Simulation summary

ZrTiIr4Cu2 (P4/mmm), 1 + 1 superlattice by r²SCAN => volume per atom 14.4 A^3/atom